DFT results

| Crystal | Space group | Case | Functional | WF [eV] |
|---|---|---|---|---|
| (010) C6Hf3Nb2Ta surface | C2/m | 14.4 Å thick film | r2SCAN meta-GGA | 3.55 |